First-principles data

According to PET-OMat-S+D3(BJ) (machine-learned potential), neutral xenon at an interstitial site in VS2N3Br2 in P-1 (32-atom cell, from the pure elements) has a formation energy of 1.3 eV.
At the PET-OMAD-S (machine-learned potential) level, a neutral N vacancy in Hf2Ti2C3N in R-3m (32-atom cell, from the pure elements) shows a formation energy of 3.2 eV.
According to PET-OMAD-S (machine-learned potential), neutral platinum on the lanthanum site (next to 2 Pt and 2 Ru) in Pt2Ru3La8 in P-1 (26-atom cell, from the pure elements) has a formation energy of 0.0 eV.
At the r2SCAN meta-GGA level, ordered CaPb2TeSe1.5S0.5 in Pmmm shows an onset of strong absorption (10 per μm) of 1.902 eV, a reflectance at 589 nm of 42.22 %, a refractive index at 589 nm of 4.526, an extinction coefficient at 589 nm of 0.892, a refractive index at 193 nm of 0.968 and an extinction coefficient at 193 nm of 1.944.
At the DFT (PBEsol) level, neutral strontium on the silicon site in cubic perovskite strontium metasilicate (40-atom cell, from the pure elements) (remark: doubtful) shows a formation energy of 8.1 eV.
At the HSE06 hybrid DFT level, a substitutional cobalt impurity at the aluminum site in γ-titanium monoaluminide in P4/mmm (1 in 16) (remark: doubtful: the cells may be in different spin or electronic states, so their differences needn't come from the stated change) shows a density of states within about 0.4 eV of the Fermi level of 0.460 states/eV per atom.
At the r2SCAN meta-GGA level, a substitutional vanadium impurity at the tin site in SnAg2SrS3Se in P1 (1 in 4) shows a lattice constant a of 6.307 Å, a lattice constant b of 6.325 Å, a lattice constant c of 6.349 Å, a mean distance from the doped site to its 4 nearest neighbours of 2.285 Å and a change in volume per atom of -2.088 %.
At the HSE06 hybrid DFT level, a substitutional hydrogen impurity at the oxygen site (4-fold site) in HfO2 (hafnium dioxide) in Pca21 (1 in 16) (remark: doubtful: it includes the strain energy of another functional's geometry) shows a substitution energy of 6.4 eV.